Calculations on a sheet of Hf2VS6 in R-3 (2 layers) with rVV10 yield a cleavage energy E_cl of 0.4 J m-2.
Calculations on SrCa5O6 in C2/m with hybrid DFT (HSE06) yield an a-axis lattice constant of 5.967 Å, a cell parameter along the b axis of 10.34 Å, a c lattice constant of 5.963 Å, a theoretical density of 3.677 g/cc, a mean nearest-neighbour distance of 2.385 Å and a cell angle beta (conventional cell) of 109.5 °.
With DFT (PBEsol), we obtain for a neutral Zr vacancy in Zr2AgIn in P4/mmm (32-atom cell, from the pure elements) a formation enthalpy of 2.0 eV.
With DFT (r2SCAN), we obtain for the neutral copper vacancy (V_Cu) (site 3 of 5) in ordered Cu7In0.5Ga0.5 in No. 123 (cell size N_atoms = 32) a DOS within ~0.4 eV of E_F of 0.290 states/eV per atom.